compound	symmetry	system	functional	remark	result	experiment
laitakarite (Bi4Se3)	-	neutral C at an interstitial site (C(i)), 28-atom cell, Se-rich	PET-OMat-S+D3(BJ) (machine-learned potential)	-	formation energy 3.76 eV	-
monoclinic gallium(III) selenide(010)	-	11.7 Å film	DFT-PBE	-	calculated smallest direct gap 1.476 eV	bulk Ga2Se3 (β, Cc): band gap = 1.98 eV (300 K, electrical)
Al3GaIn2P6	#8	-	DFT-PBEsol	-	Vickers hardness (empirical estimate) 6.248 GPa; longitudinal speed of sound in a polycrystal 6.133 km/s; transverse speed of sound in a polycrystal 3.402 km/s; elastic Debye temperature 403.2 K	-
B2 cobalt aluminide(110)	#221	16.2 Å film	EAM (force field)	-	surface energy 2.84 J/m2	-
bcc lithium	-	neutral single vacancy (V(Li)), 54-atom cell	DFT (LDA)	-	density of states within about 0.4 eV of the Fermi level 0.494 states/eV per atom	-
YNbO4	P2/c	-	DFT-r2SCAN	-	mean electron effective mass 1.99 m_e	-
ordered WS1.5Se0.5	#187	-	PBE+D3(BJ)	-	lattice constant a 3.183 Å; lattice constant c 24.58 Å	-
Al2NP	#156	S dopant on a N site (S(N)), 1 in 9	PBE+D3(BJ)	doubtful: it includes the strain energy of another functional's geometry	substitution energy 0.18 eV	-
Zn2Sc3GaO8	R-3m	-	DFT-PBE	-	volume 11.8 Å³/atom	-
Nb2Br7Cl	Cm	-	PBE+D3(BJ)	-	mean distance from Cl to its nearest neighbour 2.558 Å; mean distance from Br to its nearest neighbour 2.530 Å	-
Ga3PAs2(100)	#44	5.9 Å film	HSE06@PBE	-	ionization energy 5.49 eV	-
tantalum carbide (TaC)	-	(001) slab, about 9 Å thick, with Nb for the outermost Ta	DFT-PBE	-	work function 3.34 eV	-
scandium tantalate (ScTaO4)	#119	F dopant on an O site (F(O)) (next to 1 Sc and 2 Ta), 12.5% F	DFT-HSE06	doubtful: the moment doesn't fit the electron count, so bands are partly filled on this k-mesh	calculated widest gap near the Fermi level 3.519 eV; calculated gap between filled and empty levels 0.000 eV; net spin moment of the cell 0.770 μB; largest spin moment on one atom 0.310 μB	-
NaZnSb	P4/nmm	-	DFT-PBEsol	-	density of states within about 0.4 eV of the Fermi level 0.128 states/eV per atom	-
SnGeSe4	P-3m1	Al substituting for Sn, 1 in 4	rev-vdW-DF2	-	substitution energy -0.82 eV	-
ReTa	#65	neutral vacancy on the Re sublattice (V(Re)), 32-atom cell	DFT (LDA)	-	mean outward shift of the defect site's first shell of neighbours -0.013 Å; largest shift of a host atom 0.048 Å	-
ordered Mg0.5Cd0.5S0.5Se0.5	#160	-	HSE06@PBE	-	calculated widest gap near the Fermi level 2.610 eV; calculated gap between filled and empty levels 2.610 eV	-
ordered CdS0.6Se0.2Te0.2(11-20)	#160	8.5 Å film	DFT-PBEsol	-	calculated smallest direct gap 1.404 eV	-
Au4Cr(110)	#87	9.2 Å film	RPBE	-	work function 4.50 eV	-
SnSSe	#156	neutral vacancy on the Se sublattice (V(Se)) (site 1 of 4), 36-atom cell, from the pure elements	PBE+D3	doubtful: it includes the strain energy of another functional's geometry	formation energy 1.19 eV	-
ordered PbSn0.5Ge0.5S2	#6	-	rev-vdW-DF2	-	lattice constant a 4.291 Å; lattice constant b 4.005 Å; lattice constant c 11.33 Å; density 6.262 g/cm³; mean distance to the nearest neighbour 2.585 Å; β of the conventional cell 90.22 °	-
wurtzite aluminum arsenide	#186	neutral Al antisite on the As site (Al(As)), 36-atom cell	MS2	-	net spin moment of the cell 2 μB; largest spin moment on one atom 0.200 μB	-
PtRu3	#221	neutral Ru antisite on the Pt site (Ru(Pt)), 32-atom cell, Pt-rich	DFT-PBEsol	doubtful	formation energy 0.16 eV	-
beta-AgI	P63mc	Br substituting for I, 1 in 18	PET-OMat-S+D3(BJ) (machine-learned potential)	-	substitution energy -0.09 eV	-